{"formula": "O segregated at the Σ7 (321)[1̄11] symmetric tilt grain boundary in fcc Ir", "case": "1 solute atom per 0.83 nm²", "xc": "GGA-PBEsol", "remark": "the same calculation in r2SCAN missed its lab check", "E_seg,min (from a bulk Ir substitutional site, negative if bound) [eV]": -1.32}